First-principles data

Compound & Theory & Advance of the dopant front during drive-in [nm] & Sheet resistance (R$_{sh}$) [Ω/sq] & Junction abruptness [nm/decade] & Activated dopant concentration at the surface [10¹⁹ cm⁻³] \\
\hline
33 nm Si with [As] = 3×10²⁰ cm⁻³ on a background of [B] = 5×10¹⁸ cm⁻³ (anneal: 1250 °C, 0.0056 s, interstitial multiplier 5) & our DFT code (PBEsol) & 3.09 & 171 & 0.762 & 24.6 \\
35 nm of Si with 6×10²⁰ cm⁻³ P on 4×10¹⁸ cm⁻³ B, after 0.001 s at 1220 °C & VASP (r2SCAN) with the Fermi model & 5.47 & 141 & 0.728 & 30.6 \\
Si (top layer: 20 nm, P 6×10²⁰ cm⁻³, substrate: In 1×10¹⁸ cm⁻³, anneal: 0.0035 s at 1250 °C) & our DFT code (PBEsol) & 8.37 & 210 & 0.967 & 40.5 \\